DFT results

amorphous SiO2 surface model (OH coverage = 4.1 nm⁻²), band of the C-H stretch of CH3 bonded to N (the lower in wavenumber of 2 such; 2 modes per cell) at the reacting site after the step O-H* + SiMe2(NMe2)2 → O-SiMe(NMe2)2* + CH4, 1.5 nm² per periodic cell by r2SCAN+rVV10 (remark: such values missed their lab check in r2SCAN+rVV10; one small patch, and a learned potential made the glass; the product may have lower forms) => harmonic wavenumber of the band's lowest mode 2931 cm-1, harmonic wavenumber of the band's highest mode 2954 cm-1